Computed values

DFT (r2SCAN) gives the (11-20) surface of Ni7Cu2 (space group P-31m) (4.3 Å film) an E_surf of 2.33 J m⁻².
DFT (LDA) predicts that the (11-20) surface of CaMgAu2 (space group R-3m) (9.3 Å film) has a vacuum work function of 3.94 eV.
HSE03+SOC gives the (10-10) face of trigonal GaNi4Zr2Sb (space group P-3m1) (thickness t = 10.7 Å) a calculated bandgap energy of 0.00 eV.
r²SCAN+D3(BJ)-ATM gives a tantalum-for-titanium substitution (Ta_Ti) in tetragonal Pt4Ti2HfSb4 (space group I-42m) (1 of 8 replaced) (remark: doubtful) a net spin magnetic moment per cell of 0.000 μB and a largest on-site spin moment of 0.000 μB.